Computed values

## ZnGeO3 (space group Amm2), +0.8% uniaxial strain along [010]
DFT (PBEsol) results
energy relative to the unstrained cell: 0.559 meV/atom
uniaxial stress, positive in tension: 1.577 GPa

## Al6 Mo1 Ti4 W1 (space group C2/m, No. 12), -0.8% strain applied along the [010] axis
EAM (force field) results
energy relative to the unstrained cell: 0.115 meV/atom
uniaxial stress, positive in tension: -0.288 GPa

## K2NiF4-type barium orthostannate, [001], [100] shear strain component = +1.5%
MS1 results
energy relative to the unstrained cell: 0.521 meV/atom
shear stress: 0.744 GPa

## Si3C2Ge (space group I-4m2), +3% biaxial strain in the (100) plane
r2SCAN meta-GGA results
remark: doubtful
energy relative to the unstrained cell: 20.56 meV/atom